DFT results

compound  case  functional  remark  core-level Ge 3d5/2 binding-energy shift (relative to Ge bonded to 4 Cl in gaseous GeCl4) [eV]
surface-hydroxylated m-HfO$_2$($\bar{1}$11) (2.3 OH_t and 2.3 OH_br per nm²)  Ge atom (in Cl3Ge; bonded to 3 Cl, and to 3 O of the surface) of reacted GeCl4 (split into Cl3Ge (on Hf and O) and Cl (on Hf)), adsorbed at a surface density of 0.76 × 10¹⁴ per cm²  PBEsol ΔSCF on r2SCAN+rVV10 geometries  not checked against measurements; a 3p hole stands in for the 3d one; other products may be lower  -2.62